{"formula": "an isolated pair of neutral Ca and Tl atoms", "case": "lowest electronic state found, classical scattering by the repulsive part of the potential, by centre-of-mass energy", "xc": "scalar-relativistic r²SCAN", "remark": "not checked against measurements", "elastic momentum-transfer cross section Qm at 100 eV [Å²]": 4.88, "elastic momentum-transfer cross section Qm at 300 eV [Å²]": 2.95, "elastic momentum-transfer cross section Qm at 1000 eV [Å²]": 1.59, "elastic momentum-transfer cross section Qm at 3000 eV [Å²]": 0.832}
{"formula": "Ba₂Cd₃Bi₄ intermetallic", "sg": "Cmce", "case": "geometry optimized at the r²SCAN level, axis convention a < c < b", "xc": "LAK", "remark": "without dispersion, so weakly bound layers or chains may lie too far apart", "(ρ₀λ)_a, constant mean free path [×10⁻¹⁶ Ω m²]": 19.5, "product of bulk resistivity and electron mean free path for current along b, with constant mean free path [×10⁻¹⁶ Ω m²]": 122, "c-axis ρ₀λ figure of merit in the constant-mean-free-path approximation [×10⁻¹⁶ Ω m²]": 60.4, "resistivity × mean free path (constant MFP, based on direction-averaged conductivity) [×10⁻¹⁶ Ω m²]": 39.5}